First-principles data

| Crystal | Method | Remark | Specific resistance [fΩ m²] | Mean electron reflection probability [%] | Landauer conductance per area [×10¹⁵ S/m²] |
|---|---|---|---|---|---|
| the Σ41 (443)[1-10] symmetric tilt grain boundary in bcc W | PBEsol + Landauer transport | the same calculation in r2SCAN missed its lab check | 1.52 | 58.4 | 0.3853 |
| Σ53 (6-41)[11-2] symmetric tilt grain boundary in fcc Ir | PBEsol + spin-orbit coupling + Landauer transport | the same calculation in r2SCAN missed its lab check | 0.566 | 52.3 | 0.9244 |